First-principles data

## trigonal C2GePb (P3m1)
revTPSS results
average DOS within approximately ±0.4 eV of the Fermi level: 0.122 states/eV per atom

## tetragonal AgLa4Ni8PtSb6 (I-42m)
BEEF-vdW results
average DOS within approximately ±0.4 eV of the Fermi level: 0.642 states/eV per atom

## orthorhombic Cu4Ge4Y3 (Immm)
r2SCAN+rVV10 results
average DOS within approximately ±0.4 eV of the Fermi level: 0.218 states/eV per atom

## trigonal BiS (P-3m1), +1.2% shear deformation between [1-100] and [0001]
r2SCAN+D3(BJ) results
remark: doubtful
average DOS within approximately ±0.4 eV of the Fermi level: 0.136 states/eV per atom

## orthorhombic AlB5N3Sb3 (Amm2), at the lattice parameters of AlB5N3As3
HSE results
remark: doubtful
average DOS within approximately ±0.4 eV of the Fermi level: 0.193 states/eV per atom

## W5CoRu5Pt (Imm2), on the lattice of Nb5CoRu5Pt
DFT-LDA results
average DOS within approximately ±0.4 eV of the Fermi level: 1.044 states/eV per atom
spin polarization P close to the Fermi level: -3.68 %
maximum atom-resolved spin moment: 0.826 Bohr magnetons

## tetragonal Ag2O4Sc (I4_1/a), under uniaxial strain of +1.5% in the [001] direction
r²SCAN results
remark: doubtful: the average over energy may be far from the value at the Fermi level itself, and can even change the other way
average DOS within approximately ±0.4 eV of the Fermi level: 0.510 states/eV per atom

## trigonal Co9Fe2Pd (P3m1), under uniaxial strain of +2% in the [0001] direction
r²SCAN results
average DOS within approximately ±0.4 eV of the Fermi level: 0.768 states/eV per atom
spin polarization P close to the Fermi level: -65.81 %
maximum atom-resolved spin moment: 2.855 Bohr magnetons

## orthorhombic Ni5RuSi6 (Pmm2)
HSE results
average DOS within approximately ±0.4 eV of the Fermi level: 0.182 states/eV per atom

## orthorhombic Ta4VW (Pmma)
HSE results
average DOS within approximately ±0.4 eV of the Fermi level: 0.974 states/eV per atom

## Hf3NbSe8 (P-6m2)
r2SCAN+D3(BJ) results
average DOS within approximately ±0.4 eV of the Fermi level: 0.326 states/eV per atom

## anticotunnite Mg2Si, under uniaxial strain of +1.6% in the [001] direction
r²SCAN results
average DOS within approximately ±0.4 eV of the Fermi level: 0.173 states/eV per atom
energy difference ΔE with respect to the unstrained lattice: 1.909 meV per atom
σ_uniaxial (tensile > 0): 1.949 GPa

## monoclinic Si8TaW3 (C2/m), +3.6% shear deformation between [001] and [010]
GGA-PBEsol results
average DOS within approximately ±0.4 eV of the Fermi level: 0.216 states/eV per atom
energy difference ΔE with respect to the unstrained lattice: 10.28 meV per atom
shear stress: 6.650 GPa

## monoclinic Mo2NbPtTe8 (P2/m)
rev-vdW-DF2 results
average DOS within approximately ±0.4 eV of the Fermi level: 0.702 states/eV per atom

## Rb3NiO2 (P42/mnm), +0.75% uniaxial strain along [110]
GGA-PBEsol results
average DOS within approximately ±0.4 eV of the Fermi level: 0.469 states/eV per atom
spin polarization P close to the Fermi level: -98.03 %
maximum atom-resolved spin moment: 0.753 Bohr magnetons
energy difference ΔE with respect to the unstrained lattice: 0.221 meV per atom
σ_uniaxial (tensile > 0): 0.433 GPa

## monoclinic Ag3Ba3CaPd3Sr2 (C2), -2% (100) biaxial strain
GGA-PBEsol results
average DOS within approximately ±0.4 eV of the Fermi level: 0.513 states/eV per atom
energy difference ΔE with respect to the unstrained lattice: 5.087 meV per atom
avg. in-plane stress (+ = tension): -1.458 GPa

## tetragonal Fe2GaGeNi12 (I4/mmm)
r²SCAN results
average DOS within approximately ±0.4 eV of the Fermi level: 0.559 states/eV per atom
spin polarization P close to the Fermi level: -48.21 %
maximum atom-resolved spin moment: 3.163 Bohr magnetons

## orthorhombic Rh2Si2U (Fmmm), +1.5% (110) biaxial strain
HSE results
average DOS within approximately ±0.4 eV of the Fermi level: 0.337 states/eV per atom
maximum atom-resolved spin moment: 2.107 Bohr magnetons
experiment: unstrained Rh2Si2U (ThCr2Si2 type, I4/mmm): ordered moment 1.95 μB (for U)

## orthorhombic Al6CuPt3Ti2 (Cmmm)
DFT-LDA results
average DOS within approximately ±0.4 eV of the Fermi level: 0.497 states/eV per atom

## TaTiVSnS8 (P2/m)
r2SCAN+D3(BJ) results
average DOS within approximately ±0.4 eV of the Fermi level: 0.232 states/eV per atom
spin polarization P close to the Fermi level: 64.23 %
maximum atom-resolved spin moment: 1.655 Bohr magnetons

## tetragonal As2Ba2MnO2Zn2 (I4/mmm), opposite spins on successive (001) layers
PBEsol+SOC results
average DOS within approximately ±0.4 eV of the Fermi level: 0.293 states/eV per atom
maximum atom-resolved spin moment: 4.100 Bohr magnetons
maximum on-site orbital magnetic moment (absolute value): 0.004 Bohr magnetons
ΔE vs. FM start: -6.53 meV per Mn atom

## monoclinic Co4GePt4Si3 (Pm)
N12 results
average DOS within approximately ±0.4 eV of the Fermi level: 0.689 states/eV per atom
spin polarization P close to the Fermi level: -30.27 %
maximum atom-resolved spin moment: 0.857 Bohr magnetons

## Ge2BiO3 (C2/m)
SCAN+rVV10 results
average DOS within approximately ±0.4 eV of the Fermi level: 0.194 states/eV per atom

## orthorhombic In4NbRh6Ti (Pmmm)
r²SCAN results
average DOS within approximately ±0.4 eV of the Fermi level: 0.636 states/eV per atom
ΔE relative to the I4/mmm configuration: -0.477 meV per atom